At the r²SCAN+rVV10 level, YPSe2S2 [P-1, No. 2] shows a band-gap shift per unit pressure of -64.7 meV/GPa, a theoretical band-gap deformation potential dE_g/d ln V of 1.35 eV, a theoretical derivative of the smallest direct gap with respect to ln V of 1.11 eV and a hydrostatic bulk modulus of 20.9 GPa.